Calculated properties

HSE06 + transition-state theory with r²SCAN prefactors run on oxygen vacancy in amorphous In–Ga–Zn–O (In:Ga:Zn = 3:2:1), mean of the samples (remark: a learned potential made the glass; not checked against measurements) finished: log₁₀ D_eff (cm² s⁻¹) at 100 °C, accounting for trapping in charge state 0, with the Fermi level at the conduction-band minimum = -20.0
HSE06 + transition-state theory with r²SCAN prefactors run on H_i in a-In-W-Zn-O (In:W:Zn = 3:1:2), model 4 (155 atoms/cell) (remark: a learned potential made the glass; the activation energy is too high, to judge by measurements on In-Ga-Zn oxides) finished: log₁₀ D_eff (cm² s⁻¹) at 100 °C, accounting for trapping in charge state -1, with the Fermi level at the conduction-band minimum = -22.3, log₁₀ D_eff (cm² s⁻¹) at 200 °C, accounting for trapping in charge state -1, with the Fermi level at the conduction-band minimum = -18.0, log₁₀ D_eff (cm² s⁻¹) at 300 °C, accounting for trapping in charge state -1, with the Fermi level at the conduction-band minimum = -15.3, log₁₀ D_eff (cm² s⁻¹) at 400 °C, accounting for trapping in charge state -1, with the Fermi level at the conduction-band minimum = -13.3